Calculated properties

| compound | symmetry | case | method | length of the most stretched In–As bond at 0% mean linear strain [Å] | length of the most stretched In–As bond at 0.8% mean linear strain [Å] | length of the most stretched In–As bond at 2% mean linear strain [Å] | length of the most stretched In–As bond at 4% mean linear strain [Å] | length of the most stretched In–As bond at 6% mean linear strain [Å] | length of the most stretched In–As bond at 8% mean linear strain [Å] |
|---|---|---|---|---|---|---|---|---|---|
| indium arsenide InAs | F-43m, no. 216 | in hydrostatic tension | r²SCAN | 2.646 | 2.667 | 2.699 | 2.752 | 2.804 | 2.857 |